Simulation summary

dried amorphous SiO2, with strained, exposed Si and 1.4 free OH per nm², reaction O-H* + SiH3(NiPr2) → O-SiH3* + HNiPr2 (first ligand exchange), computational cell spanning 1.45 nm^2 by HSE06-D3(BJ)//r2SCAN+rVV10 with a ωB97M-V cluster correction (remark: r2SCAN+rVV10 missed its lab check on barriers; a more strongly bound state lies off this path; may bind too strongly, as part of the slab is held; one patch of a glass that a learned potential made; the gas binds more strongly elsewhere, from where a barrier would be higher) → ΔE‡ relative to the adsorbed reactants 0.27 eV
a-Si3N4 surface at coverages of 4.3 nm⁻² for NH2 and 4.3 nm⁻² for NH, etch step (*N)2(*NH)Si(NH2) + HF(g) + NH3(g) → (*N)2(*NH)SiF + NH3(g) + NH3(g) (HF replacing NH2, with NH3 as the proton's relay), reaction site: Si, initial bonds to N: 1.71, 1.71, 1.81 and 1.85 Å, bond broken: 1.71 Å, cell area: 1.16 nm² by RPBE//r2SCAN+rVV10 (remark: r2SCAN+rVV10 missed its lab check on barriers; a proton is already shared or passed in the adsorbed state; its edge-sharing tetrahedra may be unusually reactive; one patch of a glass that a learned potential made; one site of one small amorphous model; the surface is metastable, as it has a lower form) → reaction barrier measured from the adsorbed initial state 1.24 eV
Si(110), with one F on each top Si atom, etch step F2(g) → F (on the site's neighbour Si) + F (on the site's own Si), with the surface's Si-Si parted (the first reaction of F2 near the Si-Si back bond of (*Si)(*SiF)2SiF), 1.25 nm² cell by RPBE//r2SCAN+rVV10 (remark: r2SCAN+rVV10 missed its lab check on barriers; another bond may react more easily) → reaction barrier measured from the adsorbed initial state 0.19 eV, energy of the transition state with respect to the infinitely separated reactants 0.31 eV, reverse barrier 5.87 eV, overall activation barrier ΔE‡ (largest uphill difference between any state and a subsequent one) 0.31 eV
Ge(110) with a full layer of H, one on each top Ge atom, etch step (*Ge)(*GeH)2GeI + I(g) → (*GeH)2GeI2 + *Ge• (I• breaking the Ge-Ge back bond), in-plane supercell area: 1.36 nm2 by RPBE//r2SCAN+rVV10 (remark: r2SCAN+rVV10 missed its lab check on barriers; semilocal DFT tends to lower or remove radicals' barriers) → reaction barrier with respect to the adsorbed reactant 0.47 eV, reverse barrier 0.45 eV